## Ge₃Sb₂S₆ in R3m
vdW-DF2 results
computed Eg: 0.0 eV

## CaMg5Bi4 in P-3m1
WC results
remark: doubtful: the gap is so narrow that the bands may be crossed or inverted
computed Eg: 0.1 eV

## Ba2CuZnSn2 in P-6m2
r2SCAN results
computed Eg: 0.0 eV

## ordered Ge₂.₅Sn₁.₅C₃ in Cm
HISS results
computed Eg: 0.0 eV